Simulation summary

Task: estimate the B3PW91 result for monoclinic MgLi<sub>2</sub>GeSe<sub>2</sub>S<sub>2</sub> (space group C2, #5).
Answer: E<sub>mix</sub> (ref. Li<sub>2</sub>MgGeS<sub>4</sub> and Li<sub>2</sub>MgGeSe<sub>4</sub>, both I-4) 5.266 meV atom⁻¹